According to r²SCAN+rVV10, a surface O atom (bonded to H and Zr; 0.8 Å above the adsorbate-free surface's top heavy atom) beside intact adsorbed Ti(NMe2)4 on hydroxylated (-111) surface of monoclinic ZrO2 with 4.5 bridging OH groups per nm² (adsorbed at a surface density of 0.75 × 10¹⁴ per cm²) (remark: a bond of the surface opens) has an O–H bond length of 0.96 angstrom and an O–Zr bond length of 2.03 angstrom.
At the r2SCAN meta-GGA level, an O atom (bonded to 2 In and 1 Zn; 3.10 Å from the defect) at an O vacancy (charge 0; the missing O was bonded to 1 In and 3 Zn; nearest metals Zn at 1.6 Å, Zn at 1.8 Å, Zn at 1.8 Å, In at 2.6 Å and Zn at 3.1 Å) in amorphous In-Zn oxide (In:Zn = 1:3) (remark: not checked against measurements; a learned potential made the glass; with the core hole its sign may differ) shows an O 1s XPS binding energy shift (initial-state approximation) referenced to the mean of all O sites in the defect-free film of -0.57 eV and an initial-state ΔBE(O 1s) vs. the same atom without the defect of 0.14 eV.
At the transition-state theory on r²SCAN+rVV10 level, the reaction Na-O + NH3 → Na-NH2 + H-O of one molecule with one Na-O bond in Na2Si2O5 in non-crystalline form (at a representative 2.24 Å Na–O bond, with the attacked Na coordinated by 5 O, and the leaving O by 1 Si and 3 Na at 86°, 116° and 120° to that bond) (remark: not checked against measurements; a learned potential made the glass; other bonds change too; the search is unsure in glasses with a metal; the attacked bond doesn't fully break; a higher saddle may lie on the way; no tunnelling or back reaction) shows a log₁₀ of the elementary-step rate constant in s⁻¹ once the molecule has reached the bond, at 400 °C of 1.9 and a log₁₀ of the elementary-step rate constant in s⁻¹ once the molecule has reached the bond, at 900 °C of 6.8.
According to r2SCAN meta-GGA, a Ga atom (bonded to 4 O; 2.67 Å from the defect) at interstitial H (charge -1; as H on metal; nearest metals Ga at 1.6 Å, Ga at 1.7 Å, Ga at 2.7 Å, Ga at 3.1 Å and Ga at 3.1 Å) in amorphous In-Ga mixed oxide with a molar In-to-Ga ratio of 1:5 (remark: such values missed their lab check; a learned potential made the glass; usually not the lowest form at this charge) has a ⁷¹Ga QCC (C_Q) of 17.5 MHz and an electric-field-gradient (EFG) asymmetry η of 0.53.
At the DD-PBE0 on HSE06 geometries level, Hf on Al's site next to Ti on Al's site in wurtzite AlN in P63mc (charge -1, spin 3/2, about C1 symmetry, nucleus: Ti with 4 N at 2.07 to 2.18 Å, part of the defect and with the most spin) (remark: the ground state is unsure) shows a N↑ − N↓ in the atom's Voronoi cell of 1.665 electrons.
At the r²SCAN+rVV10 level, the etch step (*O)2SiF2 + SF4(g) → (*O)SiF3 + *OSF3 (SF4 breaking the Si-O back bond; once the site has reacted with 1 HF) on SiO2 (amorphous, OH surface density 4.1/nm²) (central Si with r(Si–F) = 1.57, 1.58 Å and r(Si–O) = 1.59, 1.61 Å before reaction, scissile bond 1.61 Å, A_cell = 1.45 nm²) (remark: one patch of a glass that a learned potential made; one site of one small amorphous model; the surface is metastable, as it has a lower form) shows a highest occupied orbital energy of the initial slab on the absolute vacuum scale of -8.03 eV, a lowest unoccupied level of the slab relative to the vacuum level before reaction of -1.70 eV and a Δμ⊥ per cell (initial surface → adsorbed products, outward positive) of -0.04 e Å.
According to HISS, Cu on B's site in BN in F-43m (net spin 3 μB at charge +1 and 2 μB at charge 0) (remark: such barriers missed their lab check, and real ones can be far lower) has a hole capture barrier Eb (classical, CCD, initial charge state q = 0) of 0.18 eV and a nonradiative hole capture barrier in the Marcus approximation, charge state 0 before capture of 0.16 eV.
At the HSE06 hybrid DFT level, an O vacancy with added H near the interface of Hf0.5Zr0.5O2/SiO2 on Si(001) (0.1 Å into the amorphous SiO2 from interface 2, the first interface of SiO2 with Hf0.5Zr0.5O2) (remark: one site in one model; the passivant doesn't stay bonded at the defect; its depth differs with its charge; this method missed its lab check) shows an isotropic HFCC (91Zr) of the atom with the largest spin population, charge state +2 of -317.9 MHz.
At the r²SCAN+rVV10//rev-vdW-DF2 level, the reaction CH3CH2OH* → CH3CHOH* + H* on Ru(0001) precovered with 9.8 CO per nm² (1.02 nm² cell) (remark: the same calculation in rev-vdW-DF2 missed its lab check on clean surfaces' barriers; the barrier may be too high, as the path starts above the reactants' lowest state; it binds differently on the clean surface) shows a difference in gas-referenced transition-state energy between the covered and clean surfaces (covered − clean) of 0.45 eV.
According to HSE06 hybrid DFT, the F-Al pair (FO–AlTi) in antiferrodistortive SrTiO3 (charge +1, spin 1/2, on the O site with 4 Sr and 2 Ti at a mean 2.49 Å, about C1 symmetry, nucleus: Ti with 6 O at 1.85 to 2.18 Å, 2.18 Å from the atom with the most spin) (remark: some of the distortion may be the host's own) has a principal titanium-47 hyperfine parameter closest to zero of 0.48 MHz, an intermediate-magnitude principal value of the ⁴⁷Ti hyperfine tensor of 1.17 MHz, a ⁴⁷Ti hyperfine matrix eigenvalue with the largest absolute value of 1.37 MHz and a core spin-polarisation contribution to the ⁴⁷Ti Fermi contact term of -0.44 MHz.
According to HSE06 hybrid DFT, In on Ga's site next to Li on Ga's site in wurtzite GaN in P63mc (charge 0, spin 1, about C1 symmetry, nucleus: Ga with 4 N at 1.92 to 1.94 Å, 1.94 Å from the atom with the most spin) (remark: the isotropic part lacks core polarization) has a smallest-magnitude principal value of the ⁶⁹Ga hyperfine tensor of -51.4 MHz, a ⁶⁹Ga A-tensor eigenvalue of intermediate magnitude of -53.3 MHz and a ⁶⁹Ga principal hyperfine coupling constant (largest in magnitude) of -54.2 MHz.
At the ωB97M-V/C-PCM//B3LYP-D4 level, the Si–O bond-breaking reaction of the OH⁻ anion with the zirconium silicate cluster SiF3-OZr(OH)3 in water (3 additional explicit water molecules, 1 M etchant, associative mechanism) (remark: this method missed its lab check; includes the metal's uptake of water; the metal may hold too few waters; forms with a further bridge, which can be much lower, were left out) shows a Gibbs free energy of the reactant complex relative to the separated reactants at 25 °C of -112.8 kJ mol⁻¹, a Gibbs free energy difference ΔG at 25 °C of transition state 1 (Si-O formation accompanied by H transfer) with respect to the sum of the isolated reactants of -88.3 kJ mol⁻¹, a relative Gibbs energy of intermediate 1 (adduct, 25 °C, separated reactants = 0) of -129.0 kJ mol⁻¹, a ΔG(separated reactants → TS2) at 25 °C with 2 H transfers in TS2 of -84.2 kJ mol⁻¹, a Gibbs free energy change from the separated reactants to the second intermediate, an adduct, at 25 °C of -104.3 kJ mol⁻¹ and a Gibbs energy at 25 °C of the third activated complex (formation of the Si–O bond and transfer of hydrogen) taking the separated reactants as zero of -83.0 kJ mol⁻¹.
According to HSE06 on r²SCAN geometries, an O atom (bonded to 1 In, 1 Ga and 2 Zn; 3.01 Å from the defect) at interstitial H (charge -1; as a hydroxyl; nearest metals Ga at 2.4 Å, Ga at 2.5 Å, In at 2.6 Å, In at 2.9 Å and Ga at 3.3 Å) in amorphous In-Ga-Zn oxide (In:Ga:Zn = 3:2:1) (remark: such values missed their lab check; a learned potential made the glass; metals trap two of the electrons, and in HSE06 such forms are almost never as stable as charge +1) has a ¹⁷O quadrupolar coupling constant C_Q of -2.44 MHz.
According to r²SCAN with HSE06 band edges, Fe at an interstitial site (Fe_i) in zinc-blende ZnS (under the most favourable growth conditions for the dopant, Δμ_Fe = 0 eV relative to the elemental phase) (remark: a lower state may be missing; not checked against measurements) has a charge-state +2 formation energy (EF at the VB maximum) of -0.47 eV, a charge-state +1 formation energy (EF at the VB maximum) of 0.84 eV, a charge-state 0 formation energy (EF at the VB maximum) of 3.57 eV, a charge-state -1 formation energy (EF at the VB maximum) of 7.30 eV and an E_form (EF at midgap) of 2.52 eV.
According to CCSD(T)//ωB97X-D3(BJ), gas-phase TaCl4(OSiH3) fragmentation yielding TaCl4 and SiH3O (remark: not checked against measurements) has a dissociation energy at 0 K of 4.82 eV.
At the RPA@PBEsol//r²SCAN+rVV10 level, RuO4 adsorbed on chlorinated monoclinic HfO2(-111), with 2.3 terminal Cl and 6.9 bridging Cl per nm² (coverage 0.76 per nm², intact) (remark: not checked against measurements) shows an Ead (negative values indicate attraction to the surface) of -0.31 eV.
At the r2SCAN meta-GGA level, the vacancy-Si pair (VP–SiIn) in zinc-blende InP in #216 (charge +1, Cs symmetry, local vibrational mode: the 5th highest of 5, in a phonon gap) shows a mode KE fraction on one P at 2.29 Å from defect Si (3rd highest of 3 values) of 0.02 and a tilt of the defect Si atom's oscillation direction away from ⟨111⟩ of 1 °.
According to r²SCAN+rVV10, a C atom (in CH3; bonded to 3 H, and to Pt of the surface; one of 2 alike) of reacted InMe3 (split into CH3In (on Pt) and 2 × CH3 (on Pt)) on clean Pt(111) surface (adsorbed at a surface density of 0.94 × 10¹⁴ per cm²) (remark: other products may be lower) has a C–H bond length of 1.09 angstrom, a carbon–platinum bond distance to the surface of 2.05 angstrom and a height h above the top non-H atom of the adsorbate-free slab of 2.3 angstrom.
At the HSE06 hybrid DFT level, a Ge monovacancy in the vicinity of the Si0.5Ge0.5(001)/SiO2 interface with Si0.5Ge0.5 epitaxially strained to Si (d_int = 2.1 Å in Si0.5Ge0.5 (interface #1), 1NN shell: 2 Ge, 2 Si) (remark: one site in one model; the defect moves or rebonds away from this site; the carrier is trapped on other atoms nearby; its rebonding leaves an atom further out short of a bond; this method missed its lab check) shows a trap energy ET − EV for the -1/-2 transition, with respect to the Si0.5Ge0.5 valence band of 0.53 eV, a CTL (-1/-2) depth below the Si0.5Ge0.5 CBM of 0.21 eV, a Fermi level above the amorphous SiO2 VBM at which charge states -1 and -2 have equal formation energy of 4.52 eV and an E_CBM(a-SiO2) − ε(-1/-2) of 2.95 eV.
At the harmonic transition-state theory on RPBE//rev-vdW-DF2 level, the reaction ZrCp2Cl2* + AlCl2* → ZrCp2Cl* + AlCl3* on Al-terminated D023-ZrAl3(110) (remark: a lower minimum lies just before the saddle) shows a log10 of the forward rate coefficient in s⁻¹ per surface site at 200 °C, for unit coverages of the reactants of 8.1, a log10 of the forward rate coefficient in s⁻¹ per surface site at 300 °C, for unit coverages of the reactants of 8.7 and a log10 of the forward rate coefficient in s⁻¹ per surface site at 400 °C, for unit coverages of the reactants of 9.1.
According to HSE06-D3(BJ)//r²SCAN+rVV10, the etch step (*Si)2SnF2 → the surface without it + SnF2(g) (SnF2 leaving; once the site has reacted with 1 F2; Sn in place of the reacting Si atom) on F-Si(100) surface (2×1, 1 F on each dimer atom) (simulation box with 1.18 nm² in-plane area) (remark: r2SCAN+rVV10 missed its lab check on barriers; a higher saddle may lie on the way; the saddle covers only a later part of the step; the saddle may be that of another motion) has an Ea of 1.44 eV and an overall activation energy (maximum energy rise from any state to any later state, desorption included) of 2.21 eV.
According to HSE06 hybrid DFT, W on Ga's site with added H near the interface of amorphous Al2O3 on amorphous InGaZnO4 (2.6 Å into the amorphous InGaZnO4 from interface 2) (remark: one site in one model; its depth differs with its charge) has an integrated spin density in charge state +4 of 0.00 μ_B.
At the HSE06 hybrid DFT level, a regular Si atom (as a self-trapping site) near the interface of La-doped HfO2/SiO2 on Si(001) (interface 4 (bottom Si(001) face against a-SiO2), d = 2.0 Å into the SiO2, site bonded to 4 O atoms) (remark: one site in one model) shows an integrated spin density in charge state 0 of 0.00 μ_B.
At the r2SCAN meta-GGA level, a Si atom occupying a Ru lattice site (SiRu) in Ru2Al3 in #139 (rich limits from the elemental reference phases or the onset of spontaneous vacancy formation, neglecting secondary compound phases) (remark: not checked against measurements; may not be converged with the cell's size) shows a dissolution energy of Si from bulk Si (Ru-rich) of 2.20 eV and a dissolution energy of Si from bulk Si (Al-rich) of 0.29 eV.